DFT results

We ran r²SCAN on BaAg2CuV2O8 in P-1 (remark: the magnetic order is undecided) and found that its magnetic moment is 0.00 μB per atom.